DFT results

formula, symmetry, case, method, result, experimental value
chalcopyrite As₂SiZn, -, -, mBJ, calculated min. direct gap 1.765 eV, "smallest direct gap = 2.12 eV (300 K, reflectance spectra)"
tungsten molybdenum vanadium selenide (WMo₂VSe₈), "P-6m2, #187", -, PBE+D3(BJ), ΔE_f -0.66 eV atom⁻¹, -
Sn2STe, R-3m, -, PET-OMAD-S (machine-learned potential), cell volume per atom 27.1 Å^3/atom, -
Ba₂F₁₂GePb, "C2/m, #12", -, PBEsol, cell volume per atom 14.8 Å^3/atom, -
intermetallic Ru₃Rh₂, "C2/m, #12", -, SevenNet-l3i5 (machine-learned potential), softest optical mode frequency at q = 0 (negative if unstable) 87.43 1/cm, -
HfO₈Si₃, "P2/m, #10", on the lattice of GeSi3O8, revPBE, hole conductivity effective mass (directional harmonic mean) 1.671 m_0, -
Co₂Ge₂Li₂O₇, "Ama2, #40", -, PBE+U, cell volume per atom 13.8 Å^3/atom, -
brookite O₂Ti, -, -1.5% uniaxial strain along [010], rigid-ion Morse (force field), E_strained − E_unstrained 1.885 meV/atom; longitudinal stress in uniaxial tension (+) or compression (−) -3.713 GPa, -